Simulation summary

HSE06-D3(BJ)//r2SCAN+rVV10 gives the reaction O-Si(OEt)3* + H2O → O-Si(OH)(OEt)2* + EtOH (co-reactant's ligand exchange; following O-H* + Si(OEt)4 → O-Si(OEt)3* + EtOH; the grafted Si is bonded to one O of the surface) on α-cristobalite SiO2(101) with 4.9 single Si-OH groups per nm² (1.63 nm² supercell) (remark: r2SCAN+rVV10 missed its lab check on barriers; a higher saddle may lie on the way; the saddle covers only part of the step) a ΔE‡ (from the adsorbed state) of 1.42 eV, a relative energy of the transition state (zero = separated reactants) of 0.69 eV and a backward barrier from the adsorbed products of 0.69 eV.
r2SCAN predicts that an O atom (bonded to 3 Ga; 3.35 Å from the defect) at an O vacancy (charge 0; the missing O was bonded to 3 Ga; nearest metals Ga at 1.5 Å, Ga at 1.6 Å, Ga at 2.5 Å, Ga at 3.3 Å and Ga at 3.3 Å) in amorphous Ga2O3 (remark: such values missed their lab check; a learned potential made the glass) has a C_Q(¹⁷O) of 6.03 MHz and a quadrupole asymmetry parameter η of 0.20.
transition-state theory on r2SCAN+rVV10 (no better than guessing on published processes) gives the initial uptake of (diisopropylamino)silane after the inhibitor (dimethylamino)trimethylsilane (100 Pa; a layer with a one-molecule gap in each cell wherever it stays) on bare Ru(0001) versus amorphous Si3N4 with 4.3 NH2 and 4.3 NH per nm² (precursor partial pressure 10 Pa) (remark: this method missed its lab check on sticking probabilities; first steps on ideal surfaces, not a film's selectivity; one patch of a glass that a learned potential made; the slab has a lower form; this approach missed its lab check on selectivity; uptake on Ru(0001) may be too high; uptake on Si3N4 may be too low) a log10(R_Ru(0001)/R_Si3N4) for uptake at 150 °C of 12.6, a log10(R_Ru(0001)/R_Si3N4) for uptake at 250 °C of 11.4 and a log10(R_Ru(0001)/R_Si3N4) for uptake at 350 °C of 10.6.
optB88-vdW//rev-vdW-DF2 predicts that the reaction SiH2F2* → SiH2F* + F* on Co/Si-terminated CoSi(100) (remark: not checked against measurements) has a reaction energy with each species adsorbed separately of 0.21 eV.
r2SCAN+rVV10 predicts that Gd,Nb-codoped polar orthorhombic HfO2 (Pca2₁) with 3.12% Gd and 3.12% Nb on the cation sites (0 GPa, Hf30GdNbO64 quasirandom supercell, single configuration) (remark: not checked against measurements) has a lattice parameter a of 5.239 Å, a unit-cell dimension along the b axis of 5.027 Å and a cell length c of 5.053 Å.
B2GP-PLYP-D3(BJ)//ωB97X-D3(BJ) gives gaseous ZrS2 (name: zirconium disulfide) (remark: not checked against measurements; spin-contaminated) an ionisation energy (vertical) of 8.45 eV.
r2SCAN+rVV10 predicts that Ti single atom + V_S(top) in free-standing 1T-TiS2 monolayer (adsorption minimum, atom coming from beneath the sheet) (remark: the spin state depends on the k-mesh) has a Hirshfeld moment on Ti of 1.14 Bohr magnetons and a net magnetic moment (spin) of 5.96 Bohr magnetons.
ωB97M-V//ωB97X-D3(BJ) gives gaseous RhCp(C2H4)2 (name: (cyclopentadienyl)bis(ethylene)rhodium) an energy of the relaxed cation relative to the cation at the neutral geometry of -0.60 eV.
detailed balance with unit sticking on rev-vdW-DF2 gives cyclo[C(CHCH3)CHCHCHCH] adsorbed on Al/Co-terminated CoAl(110) (remark: this method missed its lab check on binding energies) a log10 of the rate constant for desorption in s⁻¹ at 200 °C of -6.6, a log10 of the rate constant for desorption in s⁻¹ at 300 °C of -2.2 and a log10 of the rate constant for desorption in s⁻¹ at 400 °C of 0.8.
PW6B95-D3(BJ)//ωB97X-D3(BJ) gives the gas-phase reaction Ru(C2H5)Cp(CO)2 + Si(O)(OSiH3)3 → Ru(C2H4)Cp(CO)2 + Si(OH)(OSiH3)3 (second reactant: a molecular model of a non-bridging oxygen, which is an Si-O radical; surface modeled: silica) (remark: not checked against measurements) an enthalpy of reaction at 298 K of -128.5 kJ/mol.
binary-encounter-Bethe (BEB) theory on Hartree-Fock orbitals with an ωB97M-V threshold gives gaseous HfCp2(NH2)2 (name: diamidobis(cyclopentadienyl)hafnium) (remark: not checked against measurements; Hartree-Fock's electronic state may differ from DFT's) a total electron-impact ionization cross section at 50 eV of 29.4 Å², a total electron-impact ionization cross section at 70 eV of 31.0 Å², a total electron-impact ionization cross section at 100 eV of 30.2 Å², a total electron-impact ionization cross section at 200 eV of 24.0 Å², a total electron-impact ionization cross section at 500 eV of 14.1 Å² and a total electron-impact ionization cross section at 1000 eV of 8.53 Å².
one-shot HSE06 on r2SCAN+rVV10 orbitals and geometries predicts that a vacuum-separated ZrO2 (-101) slab containing 8 cation layers and constructed from the monoclinic structure (space group P21/c) (NH groups replacing surface oxygen one for one, 3 per 35 Å² on each face) (remark: not checked against measurements) has a γ_surf (mean of both faces, relative to the crystal and free NH3 and H2O at 0 K) of 2.63 J/m^2, an energy with respect to the bulk monoclinic (P21/c) phase and isolated NH3 and H2O molecules at 0 K of 725.1 meV per cation and a substitution energy relative to the clean slab, per O replaced by NH, with NH3 as reactant and H2O as by-product (negative if exothermic) of 0.927 eV.
r2SCAN+rVV10 predicts that Al(NEt2)3 adsorbed on hydroxylated α-Al2O3(0001), with 15.3 bridging OH per nm² (molecular adsorption, coverage 0.73 nm⁻²) (remark: a bond of the surface opens) has an adsorbate net charge from Bader analysis of 0.12 e and an adsorbate-induced shift of the vacuum level of 0.67 eV.
r2SCAN gives an O atom (bonded to 1 In and 3 Zn; 3.78 Å from the defect) at interstitial H (charge -1; as H on metal; nearest metals Ga at 1.6 Å, In at 2.2 Å, Zn at 3.2 Å, Zn at 3.3 Å and Zn at 3.3 Å) in amorphous In-Ga-Zn oxide (In:Ga:Zn = 3:1:2) (remark: such values missed their lab check; a learned potential made the glass; usually not the lowest form at this charge; the sign means little, as η is near 1) a C_Q(¹⁷O) of 2.91 MHz and a quadrupole asymmetry parameter η of 0.94.
PBEsol + Boltzmann transport with a constant mean free path gives rhombohedral silver antimony telluride (r2SCAN lattice parameters and atomic positions) (remark: not checked against measurements; without dispersion, so weakly bound layers or chains may lie too far apart; the lattice has imaginary phonons at 295 K in one or more functionals) a transverse orbital magnetoresistance ratio averaged over three axes for field times mean free path of 100 T nm of 2.9 %, a transverse orbital magnetoresistance ratio averaged over three axes for field times mean free path of 1000 T nm of 150 %, a longitudinal orbital magnetoresistance Δρ/ρ at Bℓ = 100 T nm, averaged over three axes of 1.6 % and a longitudinal orbital magnetoresistance Δρ/ρ at Bℓ = 1000 T nm, averaged over three axes of 44 %.
scalar-relativistic r2SCAN gives an isolated pair of neutral Ca and As atoms (lowest electronic state found) a gap from the lowest to the next electron configuration found with the atoms 0.8 Å apart of 0.27 eV, a gap from the lowest to the next electron configuration found with the atoms 1.1 Å apart of 0.06 eV, a gap from the lowest to the next electron configuration found with the atoms 1.2 Å apart of 0.62 eV, a gap from the lowest to the next electron configuration found with the atoms 2 Å apart of 0.76 eV, a gap from the lowest to the next electron configuration found with the atoms 2.2 Å apart of 0.05 eV and a gap from the lowest to the next electron configuration found with the atoms 2.4 Å apart of 0.44 eV.
HSE06 on r2SCAN geometries gives an O atom (bonded to 1 Ga and 2 Zn; 3.25 Å from the defect) at an O vacancy holding one H (charge -1; as H on metal; the missing O was bonded to 2 In and 2 Zn; nearest metals Zn at 1.9 Å, In at 2.0 Å, In at 2.5 Å, Zn at 2.8 Å and In at 3.5 Å) in amorphous InGaZnO4 generated with a cooling rate of 270 K/ps (remark: such values missed their lab check; a learned potential made the glass; metals trap two of the electrons, and in HSE06 such forms are almost never as stable as charge +1; includes a lasting rearrangement of the glass) a C_Q(¹⁷O) of 4.72 MHz.
HISS + transition-state theory with a kT/h prefactor gives a Si dangling bond (backed by two Si and one O) near the interface of SiO2 on Si(001) (1.2 Å into the Si from interface 1, total charge 0, reaction: Si• + H2S → Si-SH + H) (remark: one path at one site in one model; the bonds that change differ from those named; the released atom ends up bonded, not free; not checked against measurements) a log10(k_reverse [s⁻¹]) at 125 °C, incl. ZPE of -2.0 and a log10(k_reverse [s⁻¹]) at 400 °C, incl. ZPE of 4.3.
PBE0-D3(BJ)//ωB97X-D3(BJ) predicts that dissociative electron capture by gaseous COCl2 to form atomic chlorine and ClCO⁻ (a loose cluster of fragments) (remark: not checked against measurements) has a thermochemical threshold Eth(0 K) of 0.28 eV.
rev-vdW-DF2 gives SiMe3Cl adsorbed on TiN(111), with a full layer of O in the places of the next N (molecular adsorption, coverage 1.08 nm⁻²) (remark: not checked against measurements; an idealized termination) an adsorption energy, negative when adsorption is favourable of -0.35 eV.
G₀W₀@r2SCAN + r2SCAN relaxation energies predicts that C_O in cuprous oxide (Cu2O) (#224) (remark: spin-orbit coupling matters here, and is left out; the carriers probably lie mostly on the host's atoms; not converged with the cell's size; not checked against measurements) has an ε(0/-) − Ev of 0.84 eV.
PBE0-D3(BJ)//ωB97X-D3(BJ) gives electron-impact ion-pair formation from gas-phase IrCl(PF3)2 giving Ir(PF3)2⁺ and Cl⁻ (remark: not checked against measurements) a thermochemical threshold Eth(0 K) of 8.47 eV.
transition-state theory on optB88-vdW//r2SCAN+rVV10 (no better than guessing on published processes) gives the initial uptake of tricarbonyl(trimethylenemethane)ruthenium after the inhibitor aniline (100 Pa; a layer with a one-molecule gap in each cell wherever it stays) on bare Ru(0001) versus amorphous SiO2 with 4.1 Si-CH3 per nm² (precursor partial pressure 10 Pa) (remark: r2SCAN+rVV10 missed its lab check on sticking probabilities; first steps on ideal surfaces, not a film's selectivity; one patch of a glass that a learned potential made; the slab may have a lower form; this approach missed its lab check on selectivity; uptake on Ru(0001) may be too high; uptake on methylated SiO2 is rough) a log10 of the uptake rate on Ru(0001) over that on methylated SiO2 (150 °C) of 15.5, a log10 of the uptake rate on Ru(0001) over that on methylated SiO2 (250 °C) of 12.9 and a log10 of the uptake rate on Ru(0001) over that on methylated SiO2 (350 °C) of 11.2.
r2SCAN predicts that Cr_Nb in B-niobium pentoxide (#15) has a Cr local moment for q = -2 (PAW sphere) of 2.54 Bohr magnetons.